Simulation summary

Within PBEsol on rescaled r2SCAN geometries, a self-supporting film (orientation (110), thickness 0.75 nm) of N1 Ti1 (Fm$\bar{3}$m) (5 atomic layers) is found to have a density of states at the Fermi level of 0.483 states/(eV atom).
Within PBEsol ΔSCF on HSE06 geometries, an Al atom (bonded to 3 O at 1.84 to 1.86 Å and 1 Zr at 3.18 Å; 1.6 Å from the defect's centre; 0.2 Å into the amorphous ZrO2 from the interface) at an O vacancy (charge 0; 1.7 Å into the amorphous ZrO2 from the interface) in a stack of amorphous ZrO2 on amorphous Al2O3 (remark: atoms' shifts narrowly missed their lab check; one small model of the interface; the frozen core made Al's shifts 12% off in test molecules; includes this model's interface dipole) is found to have an Al 2p CLS vs. mean BE inside defect-free a-Al$_2$O$_3$ of -0.62 eV, an initial-state contribution to the Al 2p core-level shift relative to the mean line position inside defect-free amorphous Al$_2$O$_3$ of 0.35 eV and a total minus initial-state Al 2p BE shift, both measured from the mean line inside the amorphous Al$_2$O$_3$ with the defect absent of -0.97 eV.
An ordered monolayer of the thiol C11H24S (R-SH → RS* + ½ H2, R = undecyl) on bare Ru(0001) substrate was studied in BEEF-vdW on rev-vdW-DF2 geometries (remark: not checked against measurements; a small difference, which magnifies errors), where its reaction energy ΔE$_r$ per molecule inserted into the monolayer (from 3.97 to 4.54 molecules/nm², negative if downhill) equals -1.7 eV and its reaction energy ΔE$_r$ per molecule inserted into the monolayer (from 4.54 to 5.29 molecules/nm², negative if downhill) equals -3.7 eV.
A vacancy of Si next to interstitial O in diamond cubic Si (Fd-3m) (charge -1, spin 1/2, about C2v symmetry, nucleus: Si with 4 Si at 2.35 to 2.36 Å, 3.94 Å from the atom with the most spin, mean of 4 alike) was studied in HSE06 (remark: the isotropic part lacks core polarization), where its ²⁹Si A-tensor principal component of least magnitude equals -13.7 MHz, its ²⁹Si hyperfine parameter A$_2$ (principal values ordered by magnitude) equals -14.2 MHz and its largest-magnitude principal component of A(²⁹Si) equals -20.4 MHz.
CpH adsorbed on Si-terminated Mo3Si(110) was studied in detailed balance with unit sticking on optB88-vdW//rev-vdW-DF2 (remark: the same calculation in rev-vdW-DF2 missed its lab check on binding energies), where its log10(k$_{des}$/s⁻¹) at 200 °C equals 5.7, its log10(k$_{des}$/s⁻¹) at 300 °C equals 7.9 and its log10(k$_{des}$/s⁻¹) at 400 °C equals 9.5.
Within r2SCAN, Hf$_{0.5}$Zr$_{0.5}$O$_2$:Gd (Pca2₁, 6.25% cation-site substitution, 1.56% of O sites vacant for charge balance) ((001) film at 0% biaxial strain, one quasi-random Hf15Zr15Gd2O63 cell, uniform polarization reversal with the polar and spacer layers swapping roles) (remark: not checked against measurements) is found to have an energy difference between the reversed and initial states at fixed dopant positions of 18.3 meV per formula unit and a half the switched polarization along c of 46.2 μC cm⁻².
An In atom (with a share of the trapped electrons; neighbours O at 2.13, 2.16, 2.20 and 2.32 Å; nearest metal Ga at 3.11 Å; 1.41 Å from the defect) at an O vacancy (charge 0; the missing O was bonded to 3 In and 1 Zn; nearest metals In at 1.4 Å, In at 2.0 Å, In at 2.7 Å, Zn at 2.7 Å and Ga at 3.1 Å) in non-crystalline InGaZnO$_4$ formed by cooling at 3 kelvin per picosecond was studied in r2SCAN (remark: a learned potential made the glass; it may ionize in a larger cell), where its change in s-orbital occupation in the atomic sphere relative to the same atom in the defect-free structure equals 0.17.
An O atom (bonded to 1 In and 2 Ga; 3.50 Å from the defect) at interstitial H (charge -1; as H on metal; nearest metals Ga at 1.7 Å, Zn at 1.7 Å, In at 3.0 Å, Ga at 3.0 Å and In at 3.2 Å) in amorphous In-Ga-Zn-O (In:Ga:Zn = 2:2:1) was studied in r2SCAN (remark: such values missed their lab check; a learned potential made the glass; usually not the lowest form at this charge; includes a lasting rearrangement of the glass; the sign means little, as η is near 1), where its nuclear quadrupole coupling constant C_Q of ¹⁷O equals 4.16 MHz and its EFG asymmetry parameter η equals 0.92.